α-cristobalite SiO₂(101) surface with 4.9 single silanol groups/nm², reaction O-Mg(C5H5)* + N2H4 → O-Mg(NHNH2)* + CpH (co-reactant's ligand exchange; following O-H* + MgCp2 → O-Mg(C5H5)* + CpH; the grafted Mg is bonded to one O and one OH of the surface), A_cell = 1.63 nm²
functional: transition-state theory on HSE06-D3(BJ)//r2SCAN+rVV10 with a ωB97M-V cluster correction
remark: r2SCAN+rVV10 missed its lab check on barriers; a lower path may exist
log10 of the rate constant of crossing the barrier in s⁻¹ (from the adsorbed state, 400 °C): 3.0